DFT results

We ran DD-RSH-CAM on Mn incorporated on the B sublattice (Mn_B) in zinc blende BP (remark: less sure for a partly filled d or f shell; this method missed its lab check) and found that its (+1/0) thermodynamic transition level above the valence band edge is 0.25 eV, its (+1/0) thermodynamic transition level below the conduction band edge is 1.70 eV, its (0/-1) thermodynamic transition level above the valence band edge is 1.53 eV and its (0/-1) thermodynamic transition level below the conduction band edge is 0.43 eV.

When Si on C's site next to vanadium (V, which isn't a vacancy) on Si's site in 4H-SiC (P63mc) (in its lowest form at each charge) is calculated with hybrid DFT (HSE06) (remark: not checked against measurements), the (+1/0) thermodynamic transition level above the valence band edge is 1.38 eV, the ∂(ε(+1/0) − E_VBM)/∂P is 11 meV/GPa and the linear pressure coefficient of E_CBM − ε(+1/0) is -9 meV/GPa.

When C incorporated on the Ta sublattice (C_Ta) in Aurivillius-phase SrBi₂Ta₂O₉ (Cmc2₁, orthorhombic) is calculated with r2SCAN with HSE06 band edges (remark: the host's gap is unsure; the carriers probably lie mostly on the host's atoms; this method missed its lab check), the (+3/-1) thermodynamic transition level above the valence band edge is 1.14 eV and the (+3/-1) thermodynamic transition level below the conduction band edge is 2.63 eV.

When Nb incorporated on the Zr sublattice (Nb_Zr) in monoclinic ZrO₂ (spin state with total moment 1 μB for defect charge 0 and 2 μB for defect charge -1) is calculated with hybrid DFT (HSE06), the (0/-1) thermodynamic transition level above the valence band edge is 4.46 eV and the (0/-1) thermodynamic transition level below the conduction band edge is 0.83 eV.

When F incorporated on the Te sublattice (F_Te) in zinc blende CdTe (spin state with total moment 1 μB for defect charge 0 and 0 μB for defect charge -1) is calculated with HISS (remark: one charge is never the lowest (negative U); it has rearranged away from the named sites; this method missed its lab check), the (0/-1) thermodynamic transition level above the valence band edge is 1.19 eV and the (0/-1) thermodynamic transition level below the conduction band edge is 0.65 eV.

When Y on Sn's site in rutile SnO2 (P42/mnm) (net spin 2 μB at charge +1 and 1 μB at charge 0) is calculated with HISS (remark: this method missed its lab check), the (+1/0) thermodynamic transition level above the valence band edge is 0.95 eV and the (+1/0) thermodynamic transition level below the conduction band edge is 3.10 eV.

We ran HISS on Y-site Mn in cubic O3Y2 (at the Y site with 6 O neighbors (average distance 2.28 Å), spin moment 4 μB in the +2 charge state and 3 μB in the +1 charge state) (remark: the same atoms are lower as another defect; the host itself traps this carrier about as well; this method missed its lab check) and found that its (+2/+1) thermodynamic transition level above the valence band edge is 0.60 eV and its (+2/+1) thermodynamic transition level below the conduction band edge is 5.82 eV.

We ran r2SCAN with HSE06 band edges on Au at an interstitial site (Auᵢ) in normal spinel MgAl₂O₄ (remark: a lower state may be missing; spin-orbit coupling matters here, and is left out; less sure for a partly filled d or f shell; an unsure finite-size correction; the host's gap may be too narrow) and found that its (+3/+2) thermodynamic transition level above the valence band edge is 1.24 eV and its (+3/+2) thermodynamic transition level below the conduction band edge is 5.94 eV.

When the C–F complex (C_Si–Fᵢ) in diamond cubic Si (N↑ − N↓ equivalent to 1 μB at q = 0 and 0 μB at q = -1, higher-lying local minimum at q = -1) is calculated with DFT (r2SCAN) (remark: one charge is never the lowest (negative U); one charge would lose its carrier to a band; this method missed its lab check), the (0/-1) thermodynamic transition level above the valence band edge is 0.95 eV and the (0/-1) thermodynamic transition level below the conduction band edge is -0.17 eV.

When the Mg–Zn complex (Mg_In–Zn_In) in bixbyite In₂O₃ (minimum-energy configuration at every charge state) is calculated with DD-r2SCAN (remark: the pair may not be bound; its two charges lie on unlike sites or axes; not checked against measurements), the (0/-2) thermodynamic transition level above the valence band edge is 2.12 eV, the ∂(ε(0/-2) − E_VBM)/∂P is 4 meV/GPa and the linear pressure coefficient of E_CBM − ε(0/-2) is 31 meV/GPa.

When Al on Zr's site next to Ti on Hf's site in HfZrO4 (Pc) (an ordered alloy, in its lowest form at each charge) is calculated with hybrid DFT (HSE06) (remark: the pair may not be bound; not checked against measurements), the (-2/-3) thermodynamic transition level above the valence band edge is 5.22 eV, the ∂(ε(-2/-3) − E_VBM)/∂P is 21 meV/GPa and the linear pressure coefficient of E_CBM − ε(-2/-3) is -10 meV/GPa.

We ran DFT (r2SCAN) on Ti on Hf's site next to a vacancy of O in monoclinic HfO2 (P21/c) (on the O site with 3 Hf neighbours at a mean 2.08 Å, net spin 1 μB at charge +1 and 2 μB at charge 0) (remark: the spin is unsure; this method missed its lab check) and found that its (+1/0) thermodynamic transition level above the valence band edge is 3.44 eV and its (+1/0) thermodynamic transition level below the conduction band edge is 1.15 eV.

When the N–vacancy complex (N_O–Va_Al) in rhombohedral LaAlO₃ (minimum-energy configuration at every charge state) is calculated with DFT (r2SCAN) (remark: the pair may not be bound; not checked against measurements), the (+1/-3) thermodynamic transition level above the valence band edge is 1.73 eV.

When Co on Hf's site in free-standing monolayer 1T-HfSe2 is calculated with hybrid DFT (HSE06) (remark: depends on the cell's size; such values missed their lab check), the (0/-1) thermodynamic transition level above the valence band edge is 0.23 eV, the (0/-1) thermodynamic transition level below the conduction band edge is 1.13 eV and the vacuum-aligned ε(0/-1) is -5.91 eV.

When N on O's site next to interstitial H in cubic Sc2O3 (Ia-3) (in its lowest form at each charge) is calculated with hybrid DFT (HSE06) (remark: the pair may not be bound; not checked against measurements), the (0/-2) thermodynamic transition level above the valence band edge is 4.67 eV, the ∂(ε(0/-2) − E_VBM)/∂P is 14 meV/GPa and the linear pressure coefficient of E_CBM − ε(0/-2) is -5 meV/GPa.

We ran dielectric-dependent range-separated hybrid r2SCAN on the Fe interstitial embedded within the layer of free-standing monolayer InSe (remark: the defect holds the carrier little better than the perfect sheet does; its charges may be different centres; a charge is only barely stable; such values missed their lab check) and found that its (+2/+1) thermodynamic transition level above the valence band edge is 0.37 eV, its (+2/+1) thermodynamic transition level below the conduction band edge is 2.81 eV and its vacuum-aligned ε(+2/+1) is -6.58 eV.

We ran hybrid DFT (HSE06) on K incorporated on the Ga sublattice (K_Ga) in CuAu-I Ga₀.₅Al₀.₅As (ordered alloy) (remark: a charge may not be stable) and found that its (0/-1) thermodynamic transition level above the valence band edge is 0.82 eV, its (0/-1) thermodynamic transition level below the conduction band edge is 1.03 eV, its (-1/-2) thermodynamic transition level above the valence band edge is 0.92 eV and its (-1/-2) thermodynamic transition level below the conduction band edge is 0.93 eV.

When Br incorporated on the N sublattice (Br_N) in ordered Ga₀.₁₂₅Al₀.₈₇₅N (Cm, monoclinic) (ordered alloy, 4b site with 3 Al and 1 Ga nearest neighbors at an average distance of 1.90 Å) is calculated with hybrid DFT (HSE06) (remark: the host's gap may be too narrow), the (+2/+1) thermodynamic transition level above the valence band edge is 4.27 eV, the (+2/+1) thermodynamic transition level below the conduction band edge is 0.96 eV, the (+1/0) thermodynamic transition level above the valence band edge is 4.55 eV and the (+1/0) thermodynamic transition level below the conduction band edge is 0.68 eV.

When Ag incorporated on the Ga sublattice (Ag_Ga) in zinc blende GaSb (F4̄3m, cubic) is calculated with r2SCAN+rVV10 with HSE06 band edges (remark: an unsure finite-size correction; spin-orbit coupling matters here, and is left out; less sure for a partly filled d or f shell; a charge may not be stable), the (0/-1) thermodynamic transition level above the valence band edge is 0.16 eV, the (0/-1) thermodynamic transition level below the conduction band edge is 0.72 eV, the (-1/-2) thermodynamic transition level above the valence band edge is 0.36 eV and the (-1/-2) thermodynamic transition level below the conduction band edge is 0.52 eV.

When Rh incorporated on the Al sublattice (Rh_Al) in YAG (Y₃Al₅O₁₂) (Wyckoff 16a site, 6-fold coordinated by O, mean neighbour distance 1.92 Å) is calculated with r2SCAN with HSE06 band edges (remark: less sure for a partly filled d or f shell; the host's gap may be too narrow), the (+2/+1) thermodynamic transition level above the valence band edge is 1.05 eV, the (+2/+1) thermodynamic transition level below the conduction band edge is 5.20 eV, the (+1/0) thermodynamic transition level above the valence band edge is 2.09 eV, the (+1/0) thermodynamic transition level below the conduction band edge is 4.16 eV, the (0/-1) thermodynamic transition level above the valence band edge is 5.05 eV and the (0/-1) thermodynamic transition level below the conduction band edge is 1.20 eV.

When an extra Mn atom in amorphous Si2N2O (mean over cells' lowest sites) is calculated with HSE06 on r2SCAN geometries (remark: not checked against measurements; a learned potential made the glass; the guest binds to a flaw of the glass in some cells), the (+2/0) thermodynamic transition level above the valence band edge is 2.04 eV.

We ran HSEsol on Os incorporated on the Zn sublattice (Os_Zn) in wurtzite ZnO (P6₃mc, hexagonal) (minimum-energy configuration at every charge state) (remark: the spin is unsure; not checked against measurements) and found that its (+2/+1) thermodynamic transition level above the valence band edge is 2.47 eV, its ∂(ε(+2/+1) − E_VBM)/∂P is -16 meV/GPa and its linear pressure coefficient of E_CBM − ε(+2/+1) is 30 meV/GPa.

We ran DD-RSH-CAM on Ce incorporated on the Al sublattice (Ce_Al) in ordered In₀.₁₂₅Al₀.₈₇₅N (Cm, monoclinic) (alloy with ordered site occupancy, 2a crystallographic site with 4 adjacent nitrogen atoms, 1.91 Å away on average) (remark: less sure for a partly filled d or f shell; not checked against measurements) and found that its (+1/0) thermodynamic transition level above the valence band edge is 2.85 eV and its (+1/0) thermodynamic transition level below the conduction band edge is 2.37 eV.

When Au at an interstitial site (Auᵢ) in rutile GeO₂ (P4₂/mnm, tetragonal) is calculated with DD-RSH-CAM (remark: a lower state may be missing; spin-orbit coupling matters here, and is left out; less sure for a partly filled d or f shell; an unsure finite-size correction; the host's gap may be too wide; this method missed its lab check), the (+5/+4) thermodynamic transition level above the valence band edge is 0.83 eV and the (+5/+4) thermodynamic transition level below the conduction band edge is 4.36 eV.